Simulation summary

| compound | case | theory | remark | result |
|---|---|---|---|---|
| 4-layer stack of H-MoTe2 in AbA BcB CbC BaB stacking | atomic planes listed from the bottom, A/B/C for anions and a/b/c for cations | rev-vdW-DF2 | not checked against measurements | a (fixed at the monolayer value) 3.523 Å; per-interface interlayer cohesive energy 23.20 meV/Å²; electrostatic potential jump from the vacuum below to the vacuum above -116.6 mV; OOP 2D polarization (positive when pointing up) -1.032 pC/m |
| parallel bilayer of PtS2 on H-MoTe2 sliding from AbA BcA to AbA CaB stacking | bottom-up stacking notation, uppercase anions, strained into a commensurate 1×1 cell | rev-vdW-DF2 | not checked against measurements | in-plane lattice parameter a 3.535 Å; electrostatic potential step change (top − bottom, in vacuum) 203.7 mV; out-of-plane 2D switchable polarisation (magnitude of ΔP_z/2) 0.902 pC/m |
| antiparallel bilayer of WS2 sliding from AbA BaB to AbA CbC stacking | atomic planes listed from the bottom, A/B/C for anions and a/b/c for cations | rev-vdW-DF2 | not checked against measurements | a (fixed at the monolayer value) 3.170 Å |
| CuInP2S6 single layer adopting the CuInP2S6-type lattice | +1% in-plane biaxial strain, relaxation started from the polar phase, upward polarization | DFT-LDA | not checked against measurements | in-plane lattice parameter a 6.045 Å; out-of-plane distance Δz between the two surface atomic planes 3.31 Å; OOP 2D polarization (positive when pointing up) 3.580 pC/m; ΔV (vacuum above minus vacuum below) 0.404 V; mean in-plane 2D stress (positive if tensile) 0.95 N/m |
| α-In2Se3 bilayer with inward-facing fourfold-coordinated sides along the AcBbA BcCaB → AcBbA CaAbC sliding path | under -1% biaxial strain, stacking listed bottom to top, anions in uppercase | optB86b-vdW | not checked against measurements; a layer's own planes slip at some shifts, so it may keep its form only by symmetry | a (constrained to the lattice constant of an identically strained monolayer) 4.007 Å; electrostatic potential step change (top − bottom, in vacuum) 27.7 mV; out-of-plane 2D switchable polarisation (magnitude of ΔP_z/2) 0.123 pC/m |
| an antiparallel bilayer of SnS2 sliding from AbC AcB to AbC BaC stacking | at -2% biaxial strain, sites lettered from the bottom, anions in capitals | DFT-LDA | not checked against measurements | a (constrained to the lattice constant of an identically strained monolayer) 3.547 Å; electrostatic potential step change (top − bottom, in vacuum) -27.5 mV; out-of-plane 2D switchable polarisation (magnitude of ΔP_z/2) 0.122 pC/m; sliding energy barrier 18.71 meV per unit cell; energy barrier per unit area for interlayer sliding 1.717 meV/Å²; maximum lateral force per unit area during interlayer sliding 432 MPa |
| few-layer MoS2 (N = 4) with AbA BaB AbA BaB stacking order | atomic planes listed from the bottom, A/B/C for anions and a/b/c for cations | DFT-LDA | not checked against measurements | a (fixed at the monolayer value) 3.120 Å; electrostatic potential jump from the vacuum below to the vacuum above 0.0 mV; OOP 2D polarization (positive when pointing up) 0.000 pC/m |
| monolayer HfS2 sliding on monolayer ZrS2 from the antiparallel AbC AcB to the antiparallel AbC BaC configuration | bottom-up stacking notation, uppercase anions, strained into a commensurate 1×1 cell | r2SCAN+rVV10 | not checked against measurements | in-plane lattice parameter a 3.651 Å; biaxial strain Δa/a_0 of the ZrS2 sheet -0.70 %; biaxial strain Δa/a_0 of the HfS2 sheet 0.66 %; electrostatic potential step change (top − bottom, in vacuum) -64.4 mV; out-of-plane 2D switchable polarisation (magnitude of ΔP_z/2) 0.285 pC/m; interlayer binding energy (in AbC AcB stacking) 16.22 meV/Å² |
| stack of MoS2, MoS2 and WS2 (bottom to top) in AbA BaB CbC stacking | bottom-up stacking notation, uppercase anions, strained into a commensurate 1×1 cell | r2SCAN+rVV10 | not checked against measurements | in-plane lattice parameter a 3.172 Å; biaxial strain Δa/a_0 of the MoS2 sheet 0.02 %; biaxial strain Δa/a_0 of the WS2 sheet -0.04 %; per-interface interlayer cohesive energy 22.10 meV/Å²; electrostatic potential jump from the vacuum below to the vacuum above 86.7 mV; OOP 2D polarization (positive when pointing up) 0.768 pC/m |
| bilayer ZrSe2 in antiparallel alignment as it slides from the AbC AcB to the AbC BaC configuration | atomic planes listed from the bottom, A/B/C for anions and a/b/c for cations | optB86b-vdW | not checked against measurements | a (fixed at the monolayer value) 3.763 Å; electrostatic potential step change (top − bottom, in vacuum) -176.9 mV; out-of-plane 2D switchable polarisation (magnitude of ΔP_z/2) 0.783 pC/m; second-order 2D elastic constant C11 of a single sheet 67.9 N/m; second-order 2D elastic constant C12 of a single sheet 13.0 N/m |
| a 4-layer stack of GaS in AbbA BccB CaaC AbbA stacking | sites lettered from the bottom, anions in capitals | rev-vdW-DF2 | not checked against measurements | a (fixed at the monolayer value) 3.600 Å; per-interface interlayer cohesive energy 15.89 meV/Å²; electrostatic potential jump from the vacuum below to the vacuum above -48.6 mV; OOP 2D polarization (positive when pointing up) -0.430 pC/m |
| 4-layer stack of BN in Ab Ca Ab Ba stacking | atomic planes listed from the bottom, A/B/C for anions and a/b/c for cations | rev-vdW-DF2 | not checked against measurements | a (fixed at the monolayer value) 2.509 Å; per-interface interlayer cohesive energy 21.09 meV/Å²; electrostatic potential jump from the vacuum below to the vacuum above 4.7 mV; OOP 2D polarization (positive when pointing up) 0.042 pC/m |
| R-type (parallel) bilayer InSe sliding from the AbbA BccB state to the AbbA CaaC state | under a normal load of 4 GPa, stacking sequence read from the bottom, uppercase = anion | optB86b-vdW | not checked against measurements | a (fixed at the monolayer value) 4.022 Å; electrostatic potential step change (top − bottom, in vacuum) 31.5 mV; out-of-plane 2D switchable polarisation (magnitude of ΔP_z/2) 0.140 pC/m; second-order 2D elastic constant C11 of a single sheet 52.7 N/m; second-order 2D elastic constant C12 of a single sheet 14.4 N/m |
| parallel bilayer of CdI2-type ZnCl2 on H-MoTe2 sliding from AbA BcA to AbA CaB stacking | bottom-up stacking notation, uppercase anions, strained into a commensurate 1×1 cell | rev-vdW-DF2 | not checked against measurements | in-plane lattice parameter a 3.532 Å; electrostatic potential step change (top − bottom, in vacuum) 37.7 mV; out-of-plane 2D switchable polarisation (magnitude of ΔP_z/2) 0.167 pC/m |
| 4-layer MoSe2 slab in the AbA CaC AbA BaB configuration | atomic planes listed from the bottom, A/B/C for anions and a/b/c for cations | rev-vdW-DF2 | not checked against measurements | a (fixed at the monolayer value) 3.294 Å; per-interface interlayer cohesive energy 22.73 meV/Å²; electrostatic potential jump from the vacuum below to the vacuum above -0.1 mV; OOP 2D polarization (positive when pointing up) -0.001 pC/m |
| bilayer of α-In2Se3-type Ga2S3 (fourfold side down) sliding from AbBcA BcCaB to AbBcA CaAbC stacking | atomic planes listed from the bottom, A/B/C for anions and a/b/c for cations | r2SCAN+rVV10 | - | a (fixed at the monolayer value) 3.593 Å |
| parallel bilayer of MoSe2 on WSe2 sliding from AbA BcB to AbA CaC stacking | bottom-up stacking notation, uppercase anions, strained into a commensurate 1×1 cell | optB86b-vdW | not checked against measurements | in-plane lattice parameter a 3.294 Å; electrostatic potential step change (top − bottom, in vacuum) 102.2 mV; out-of-plane 2D switchable polarisation (magnitude of ΔP_z/2) 0.452 pC/m |
| 3-layer stack of MoSi2N4 in AbBcBbA CaAbAaC AbBcBbA stacking | atomic planes listed from the bottom, A/B/C for anions and a/b/c for cations | optB86b-vdW | not checked against measurements | a (fixed at the monolayer value) 2.903 Å; per-interface interlayer cohesive energy 26.86 meV/Å²; electrostatic potential jump from the vacuum below to the vacuum above 0.0 mV; OOP 2D polarization (positive when pointing up) 0.000 pC/m |
| bilayer of WSSe (S-W-Se from the bottom) on MoSSe (Se-Mo-S from the bottom) sliding from AbA BcB to AbA CaC stacking | bottom-up stacking notation, uppercase anions, strained into a commensurate 1×1 cell | r2SCAN+rVV10 | not checked against measurements | in-plane lattice parameter a 3.236 Å; biaxial strain of the MoSSe (Se-Mo-S from the bottom) layer 0.02 %; magnitude of the electrostatic potential step across a lone MoSSe layer on this lattice 0.741 V; biaxial strain of the WSSe (S-W-Se from the bottom) layer -0.02 %; magnitude of the electrostatic potential step across a lone WSSe layer on this lattice 0.716 V; electrostatic potential step change (top − bottom, in vacuum) 128.0 mV |
| 5-layer stack of WSe2 in AbA BcB CaC BcB AbA stacking | atomic planes listed from the bottom, A/B/C for anions and a/b/c for cations | r2SCAN+rVV10 | - | a (fixed at the monolayer value) 3.303 Å; electrostatic potential jump from the vacuum below to the vacuum above 0.0 mV; OOP 2D polarization (positive when pointing up) 0.000 pC/m |
| bilayer SnSe2 in antiparallel alignment as it slides from the AbC AcB to the AbC BaC configuration | under a normal load of 1 GPa, stacking sequence read from the bottom, uppercase = anion | r2SCAN+rVV10 | not checked against measurements | a (fixed at the monolayer value) 3.816 Å; electrostatic potential step change (top − bottom, in vacuum) -50.9 mV; out-of-plane 2D switchable polarisation (magnitude of ΔP_z/2) 0.226 pC/m; sliding energy barrier 30.59 meV per unit cell; energy barrier per unit area for interlayer sliding 2.426 meV/Å²; maximum lateral force per unit area during interlayer sliding 549 MPa |
| 3-layer stack of GaSe in AbbA BccB CbbC stacking | atomic planes listed from the bottom, A/B/C for anions and a/b/c for cations | r2SCAN+rVV10 | - | a (fixed at the monolayer value) 3.751 Å |
| monolayer of PtSe2 sliding over an identically oriented SnS2 monolayer from the AbC AbC to the AbC BcA arrangement | bottom-up stacking notation, uppercase anions, strained into a commensurate 1×1 cell | DFT-LDA | not checked against measurements | in-plane lattice parameter a 3.649 Å; electrostatic potential step change (top − bottom, in vacuum) 90.6 mV; out-of-plane 2D switchable polarisation (magnitude of ΔP_z/2) 0.401 pC/m; sliding barrier (out of AbC AbC stacking) 32.89 meV per unit cell; sliding barrier per area (out of AbC AbC stacking) 2.852 meV/Å²; sliding barrier (out of AbC BcA stacking) 28.56 meV per unit cell |
| monolayer PtSe2 sliding on monolayer HfS2 from the antiparallel AbC AcB to the antiparallel AbC BaC configuration | bottom-up stacking notation, uppercase anions, strained into a commensurate 1×1 cell | DFT-LDA | not checked against measurements | in-plane lattice parameter a 3.620 Å; electrostatic potential step change (top − bottom, in vacuum) -127.0 mV; out-of-plane 2D switchable polarisation (magnitude of ΔP_z/2) 0.562 pC/m; sliding barrier (out of AbC AcB stacking) 26.20 meV per unit cell; sliding barrier per area (out of AbC AcB stacking) 2.309 meV/Å²; sliding barrier (out of AbC BaC stacking) 4.58 meV per unit cell |
| In2S3 monolayer in the α-In2Se3 structural family | biaxial strain of +2%, optimized from a polar starting geometry, lower metal four-coordinate and upper metal six-coordinate | r2SCAN+rVV10 | not checked against measurements | in-plane lattice parameter a 3.947 Å; out-of-plane distance Δz between the two surface atomic planes 6.26 Å; height of the middle anion above the metals' mean 0.390 Å; OOP 2D polarization (positive when pointing up) -14.15 pC/m; ΔV (vacuum above minus vacuum below) -1.598 V; mean in-plane 2D stress (positive if tensile) 2.24 N/m |